Calculated properties

1. CdZnSi$_2$As$_4$ (I-4, tetragonal), +1% (100) biaxial strain: PBE0 calculated band gap 2.25 eV
2. Mg$_2$YPd$_2$ (I4/mmm, tetragonal): r2SCAN+rVV10 calculated band gap 0.00 eV